Computed values

Task: estimate the r2SCAN+U result for a randomly substituted solid solution of Ni0.5Mn0.5WO4 (No. 13).
Answer: average Ni–O bond length 2.08 Å and average Mn–O bond length 2.15 Å

Task: estimate the r2SCAN+rVV10 result for a randomly substituted solid solution of CdZnTe (Cd content 74.3%) (No. 216).
Answer: average Cd–Te bond length 2.82 Å and average Zn–Te bond length 2.66 Å

Q: What does r2SCAN+U give for a randomly substituted solid solution of Ni0.5Cu0.5Nb2O6 (No. 60)?
A: The average Ni–O bond length is 2.07 Å and the average Cu–O bond length is 2.07 Å.

Task: estimate the r2SCAN+rVV10 result for a randomly substituted solid solution of Mg0.875Mn0.125Te (No. 186).
Answer: average Mg–Te bond length 2.79 Å and average Mn–Te bond length 2.74 Å

Task: estimate the r2SCAN+rVV10 result for a randomly substituted solid solution of Pt0.762Mo0.238S2 (No. 164).
Answer: average Pt–S bond length 2.39 Å and average Mo–S bond length 2.46 Å

Q: What does DFT-r2SCAN give for a randomly substituted solid solution of (Sc0.25In0.75)2Ge2O7 (No. 12)?
A: The average Sc–O bond length is 2.13 Å and the average In–O bond length is 2.18 Å.

Task: estimate the DFT-r2SCAN result for a randomly substituted solid solution of Ti0.95Zr0.05O2 (No. 61).
Answer: average Ti–O bond length 1.96 Å and average Zr–O bond length 2.07 Å

Q: What does DFT-r2SCAN give for a randomly substituted solid solution of Mg0.733Ca0.267CN2 (No. 166)?
A: The average Mg–N bond length is 2.22 Å and the average Ca–N bond length is 2.40 Å.

Q: What does DFT-r2SCAN give for a randomly substituted solid solution of ZrZnV (No. 227)?
A: The ⟨d_NN(Zn–Zn)⟩ is 2.60 Å, the average Zn–V bond length is 2.66 Å and the ⟨d_NN(V–V)⟩ is 2.56 Å.

Q: What does DFT-r2SCAN give for a randomly substituted solid solution of (Lu0.1In0.9)2Si2O7 (No. 12)?
A: The average Lu–O bond length is 2.22 Å and the average In–O bond length is 2.18 Å.

Q: What does r2SCAN+rVV10 give for a random alloy of Pb0.244Ca0.756Se (Fm-3m)?
A: The average Pb–Se bond length is 3.05 Å and the average Ca–Se bond length is 2.97 Å.

Q: What does DFT-r2SCAN give for a random alloy of Zr0.625Sn0.375O2 (Pbcn)?
A: The average Zr–O bond length is 2.11 Å and the average Sn–O bond length is 2.08 Å.

Q: What does DFT-r2SCAN give for a randomly substituted solid solution of Zr0.5Lu0.5Ge2 (No. 63)?
A: The average Zr–Ge bond length is 2.93 Å and the average Lu–Ge bond length is 2.95 Å.